DFT-HSE06 predicts that a Mo atom occupying a Mg lattice site (MoMg) in ordered Mg$_{0.5}$Zn$_{0.5}$O in Pmc2$_1$ (ordered alloy) has a nearest-neighbour Mo–O distance, charge state +1 of 1.90 Å, a Mo displacement from the ideal lattice site, charge state +1 of 0.30 Å, a nearest-neighbour Mo–O distance, charge state 0 of 1.97 Å and a Mo displacement from the ideal lattice site, charge state 0 of 0.40 Å.
r2SCAN+rVV10//rev-vdW-DF2 predicts that Al(CH$_3$CH(CH$_2$)CH$_3$)2Cl/RuAl(110) (Al/Ru termination) (remark: the same calculation in rev-vdW-DF2 missed its lab check; the slab's lower magnetic state isn't used) has an E$_{ads}$ (negative if bound) of -2.96 eV and a formation energy w.r.t. Al(s) + CH$_4$(g) + HCl(g) + H$_2$(g) of 1.66 eV.
HSE06 ΔSCF on r2SCAN+rVV10 geometries predicts that a W atom (in Cl3H2NW; bonded to N and 3 Cl, and to 2 O of the surface) of the adsorbed product of the step O-WCl4* + NH3 → O-WCl3(NH2)* + HCl (earlier: WCl5 binds at O-H and loses Cl as HCl) on low-cristobalite SiO$_2$ (101) facet terminated by single silanols at 4.9/nm² (surface concentration Γ = 0.61 nm⁻²) (remark: its lab check passed, but had no case like this; its calibration, in a metal, may not carry over; the product may have lower forms; about the mean of a spin-split line; less sure for a transition metal in a compound) has a binding energy E$_b$ of the tungsten 4f7/2 level with respect to the vacuum level of the surface without adsorbates (calibrated to one measured line) of 40.91 eV.
RPBE on rescaled r2SCAN geometries gives interstitial N in MoP in P-6m2 (most stable site, N next to 1 P and 3 Mo, host P displaced off the lattice sites, N taken from N2 gas) (remark: not checked against measurements) a solution energy without ZPE correction of 2.87 eV and a ΔE$_{sol}$ (with r2SCAN ZPE correction) of 2.93 eV.